DFT results

[DFT (LDA)] hexagonal NbB2: average DOS within approximately ±0.2 eV of the Fermi level = 0.331 states/eV per atom, mean Fermi velocity ⟨v_F⟩ = 8.337 10⁵ m/s
[DFT-r2SCAN] LaPd2Zn(10-10) slab (P63/mmc, #194), 7.6 Å thin film: average DOS within approximately ±0.2 eV of the Fermi level = 0.525 states/eV per atom
[DFT (LDA)] Ir2Pd2GeSi (P3m1), (11-20) surface, 4.1 Å film: average DOS within approximately ±0.2 eV of the Fermi level = 0.790 states/eV per atom
[DFT-PBEsol] PdNi4(10-11) slab (R-3m, #166), 4.4 Å thin film: average DOS within approximately ±0.2 eV of the Fermi level = 1.794 states/eV per atom, spin polarisation near the Fermi level = -79.86 %, largest on-site spin moment = 0.874 μ_B
[DFT-PBEsol] ScCoSn(1 1 0) slab (Fmmm, #69), 4.6 Å thin film: average DOS within approximately ±0.2 eV of the Fermi level = 0.811 states/eV per atom
[DFT-PBEsol] Cu3Au-type NaPb3(1 1 1) slab, 16.8 Å thin film (remark: doubtful): average DOS within approximately ±0.2 eV of the Fermi level = 0.544 states/eV per atom
[DFT-PBEsol] dhcp Co (P63/mmc), (0001) surface, 13.9 Å film: average DOS within approximately ±0.2 eV of the Fermi level = 0.871 states/eV per atom, spin polarisation near the Fermi level = -63.42 %, largest on-site spin moment = 1.666 μ_B
[DFT-PBE] InTe (Fm-3m): average DOS within approximately ±0.2 eV of the Fermi level = 0.498 states/eV per atom, mean Fermi velocity ⟨v_F⟩ = 9.333 10⁵ m/s
[DFT-PBE] LiPdGa2(1 1 0) slab (Fm-3m, #225), 8.8 Å thin film: average DOS within approximately ±0.2 eV of the Fermi level = 0.361 states/eV per atom
[DFT-r2SCAN] WTi5C6(1 0 0) slab (C2/m, #12), 12.8 Å thin film: average DOS within approximately ±0.2 eV of the Fermi level = 0.205 states/eV per atom
[DFT-PBEsol] rock-salt TiN(0 0 1) slab (Fm-3m, #225), 4.2 Å thin film: average DOS within approximately ±0.2 eV of the Fermi level = 0.539 states/eV per atom
[DFT-r2SCAN] Ta2NbN3 (Amm2): average DOS within approximately ±0.2 eV of the Fermi level = 0.035 states/eV per atom